Computed values

PET-MAD-S 1.6 (machine-learned potential) predicts that tetragonal MgZn2As2P4 (#111) has a highest Γ-point phonon frequency of the simulation cell of 356.9 cm⁻¹.
rigid-ion Morse (force field) predicts that orthorhombic SnSiO4 (#71) has a highest Γ-point phonon frequency of the simulation cell of 984.3 cm⁻¹.
DFT-PBE predicts that cubic KNaTaNbO6 (#216) has a highest Γ-point phonon frequency of the simulation cell of 896.4 cm⁻¹.
Stillinger-Weber (force field) gives monoclinic Zn6Se3TeS2 (#3) (remark: doubtful: it relaxed to a cell whose proportions differ from the given one's by over 8%) a highest Γ-point phonon frequency of the simulation cell of 414.6 cm⁻¹ and an energy of mixing ΔE_mix (reference states: Zn2SeTe and Zn2SeS, both in space group P2) of 2.489 meV/atom.
PET-OMat-S (machine-learned potential) predicts that orthorhombic Y2Sc2InGa2N7 (#44) has a highest Γ-point phonon frequency of the simulation cell of 620.5 cm⁻¹.
DFT-PBE gives Mg3ZnS4 (P-43m) a highest Γ-point phonon frequency of the simulation cell of 332.5 cm⁻¹ and an energy of mixing ΔE_mix (reference states: ZnS and MgS, both in space group F-43m) of 8.739 meV/atom.
DFT-r2SCAN gives a 2D sheet of Ga6TeSe2S3 a highest Γ-point phonon frequency of the simulation cell of 331.4 cm⁻¹.
DFT-PBE gives cubic Be4Se3S (#215) a highest Γ-point phonon frequency of the simulation cell of 614.2 cm⁻¹ and an energy of mixing ΔE_mix (reference states: BeSe and BeS, both in space group F-43m) of 11.25 meV/atom.
DFT-PBEsol predicts that cubic AlN (#216) has a highest Γ-point phonon frequency of the simulation cell of 703.8 cm⁻¹.
GFN1-xTB (tight binding) gives cubic GeC7 (#215) a highest Γ-point phonon frequency of the simulation cell of 1205 cm⁻¹ and a mixing energy relative to C and Ge in the Fd-3m structure of 960.3 meV/atom.
PET-MAD-S 1.6 (machine-learned potential) predicts that rhombohedral V6Bi3Sb (#160) has a highest Γ-point phonon frequency of the simulation cell of 251.9 cm⁻¹ and an energy of mixing ΔE_mix (reference states: V3Sb2 and V3Bi2, both in space group R-3m) of 8.590 meV/atom.
DFT-PBEsol gives cubic BaSrNiWO6 (#216) a highest Γ-point phonon frequency of the simulation cell of 812.7 cm⁻¹ and a maximum atom-resolved spin moment of 1.577 μB.